Compound	Case	Functional	Remark	Transition level above valence band of Si0.5Ge0.5 (+1/0) [eV]	Transition level below conduction band of Si0.5Ge0.5 (+1/0) [eV]	Transition level above valence band of Si (+1/0) [eV]	Transition level below conduction band of Si (+1/0) [eV]
interstitial H near the interface of pseudomorphic Si0.5Ge0.5 on Si(001)	1.4 Å into the Si from interface 1, bonded to 2 Si at charge +1, bonded to 1 Si at charge -1	HSE06	one site in one model; a metastable level; this method missed its lab check	0.46	0.28	0.97	0.16